Calculated properties

According to harmonic transition-state theory on optB88-vdW//rev-vdW-DF2, Cl transfer to the surface (Si2Cl6* → SiCl2SiCl3* + Cl*) on the Si-terminated CoSi2(111) slab with a preadsorbed Co layer of 5.4 atoms nm⁻² (periodic surface cell of 1.12 square nanometres) (remark: the same calculation in rev-vdW-DF2 missed its lab check on clean surfaces' barriers; the saddle is mainly another motion than the bond's breaking; may be too fast, as any rise to the separated fragments isn't counted) has a log10 of the forward rate constant in s⁻¹ at 200 °C of 11.2, a log10 of the forward rate constant in s⁻¹ at 300 °C of 11.4, a log10 of the forward rate constant in s⁻¹ at 400 °C of 11.5 and a reactive sticking coefficient at 300 °C (log10) of 0.0.
According to a collision-limit estimate on CCSD(T)//PBE0-D3(BJ), the gas-phase reaction Sr(NEt2)2 → Sr(NEt2) + NEt2 (remark: not checked against measurements) has an upper-bound log10 k(p→∞) at 400 °C, with k in s⁻¹ of -2.0.
According to harmonic transition-state theory on optB88-vdW//rev-vdW-DF2, the reaction Al(CH3CH(CH2)CH3)3* → Al(CH3CH(CH2)CH3)2* + CH3CH(CH2)CH3* on Al/Sc-terminated Al3Sc(111) precovered with 15.3 Al per nm² (periodic surface cell of 2.03 square nanometres) (remark: the same calculation in rev-vdW-DF2 missed its lab check on clean surfaces' barriers; the surface itself rearranges; an adsorbed state may be short-lived; the layer rearranges into a higher form than its reference, and a lower one may exist; no saddle, as the path falls straight to the products; may be too fast, as any rise to the separated fragments isn't counted) has a log10 of the forward rate constant in s⁻¹ at 200 °C of 13.0, a log10 of the forward rate constant in s⁻¹ at 300 °C of 13.1 and a log10 of the forward rate constant in s⁻¹ at 400 °C of 13.1.
According to GGA-PBEsol, Co (cobalt metal) (space group P63/mmc) (fully relaxed (11-22)[-1-123] shear deformation) has an energy increase ΔE relative to the unsheared crystal at 14.9% shear strain of 81.6 meV atom⁻¹, an energy increase ΔE relative to the unsheared crystal at 15.8% shear strain of 88.9 meV atom⁻¹ and an energy increase ΔE relative to the unsheared crystal at 17.5% shear strain of 102.4 meV atom⁻¹.